When Cr on Hf's site in monoclinic HfO2 in P21/c (charge +1, spin 1/2, about C1 symmetry, nucleus: Hf with 7 O at 2.02 to 2.25 Å, 3.1 Å from the atom with the most spin) is calculated with HSE06 (remark: hardly checked against measurements for such a metal; the isotropic part lacks core polarization), the isotropic ¹⁷⁷Hf hyperfine coupling a is 31.7 MHz and the axial ¹⁷⁷Hf hyperfine coupling b (A∥ = a + 2b) is 1.84 MHz.
We ran r2SCAN on HSE06 geometries on F incorporated on the O sublattice in ZrHfO4 in Pc (polar orthorhombic phase, Hf and Zr in alternate (001) planes, charge 0, spin 1/2, on the O site with 1 Hf and 2 Zr at a mean 2.11 Å, about C1 symmetry, nucleus: Hf with 7 O at 2.05 to 2.25 Å, 3.25 Å from the atom with the most spin) (remark: hardly checked against measurements for such a metal; the isotropic part lacks core polarization) and found that its isotropic ¹⁷⁷Hf hyperfine coupling a is -12.8 MHz and its axial ¹⁷⁷Hf hyperfine coupling b (A∥ = a + 2b) is 2.37 MHz.